Computed values

Zr3Ta5V16 [P-43m] was studied in PBEsol, harmonic, where its lowest optical phonon at Γ (negative if imaginary) by PBEsol equals 98 cm⁻¹, its highest phonon at Γ without the LO shift by PBEsol equals 333 cm⁻¹, its lowest phonon among the waves that double the cell (negative if imaginary) by PBEsol equals 37 cm⁻¹, its most imaginary phonon (negative, or 0 if there is none) by PBEsol equals 0 cm⁻¹, its top of the phonon spectrum by PBEsol equals 333 cm⁻¹ and its mean phonon frequency by PBEsol equals 177 cm⁻¹.
Within r2SCAN meta-GGA, KCuF4 [Cmcm] is found to have a theoretical band gap of 1.20 eV.